Simulation summary

formula & theory & result \\
\hline
P4/nmm CaHBr(001) deposited on Fd$\bar{3}$m Ge(100), fit 3 & r2SCAN+rVV10 with HSE06 band edges & band offset VBM(CaHBr) − VBM(Ge) -3.07 eV; band offset CBM(CaHBr) − CBM(Ge) 1.41 eV \\
R-3 La4Ti3O12(10-14) on Pm-3m SrTiO3(100) & r2SCAN+rVV10 with HSE06 band edges & band offset VBM(La$_{4}$Ti$_{3}$O$_{12}$) − VBM(SrTiO$_{3}$) -0.0534 eV; band offset CBM(La$_{4}$Ti$_{3}$O$_{12}$) − CBM(SrTiO$_{3}$) 1.11 eV \\